A surface O atom (bonded to H and 2 La; donating an H bond to O; 0.1 Å above the adsorbate-free surface's top heavy atom) beside the adsorbed product of the step O-Zr(NEtMe)3* + H2O → O-Zr(NEtMe)2(OH)* + HNEtMe (earlier: Zr(NEtMe)4 binds at O-H and loses NEtMe as HNEtMe) on hydroxyl-terminated hexagonal La₂O₃(0001) with a surface OH density of 10.0 nm⁻² (coverage 0.83 per nm²) was studied in r2SCAN ΔSCF on r2SCAN+rVV10 geometries (remark: its lab check passed, but had no case like this; one of several forms of this termination; the surface is metastable, as it has a lower form; the substrate's O line converged slowly; the product may have lower forms), where its initial-state term of ΔEB(O 1s) relative to the substrate line equals 0.21 eV.
a freestanding anatase (I41/amd) TiO₂ (101) slab with 6 cation layers (2×1 cell, bare, doped with 2 Gd for Ti and 1 O vacancy per 39 Å² cell, dopants in the second cation layer) was studied in one-shot HSE06 on r2SCAN+rVV10 orbitals and geometries (remark: not checked against measurements; the k-mesh can miss a band edge; 4f levels left out), where its IE (dopant-side face) equals 7.89 eV and its IP (far surface) equals 8.39 eV.
Mg on B's site next to Si on B's site in h-BN (space group P63/mmc) (at the measured lattice, charge +1, spin 1/2, about C1 symmetry, nucleus: Mg with 4 N at 1.92 to 2.19 Å, part of the defect, 2.0 Å from the atom with the most spin) was studied in HSE06 hybrid DFT (remark: the isotropic part lacks core polarization), where its ²⁵Mg isotropic hyperfine coupling constant equals 6.90 MHz and its axial component b of the ²⁵Mg hyperfine tensor (A∥ = A_iso + 2b) equals -0.79 MHz.
The band of the Si-O stretch of OH bonded to Si (mixed with the motion of the slab's own bonds; the lower in wavenumber of 2 such; 2 modes per cell) at the reacting site after the step O-H* + SiH3(NiPr2) → O-SiH3* + HNiPr2 on SiO₂ (amorphous, surface OH: 4.1 nm⁻²) (1.5 nm² cell) was studied in GGA-PBEsol (remark: not checked against measurements; one small patch, and a learned potential made the glass; the product may have lower forms), where its integrated IR absorption intensity per cell, polarised along the surface normal equals 51 km/mol.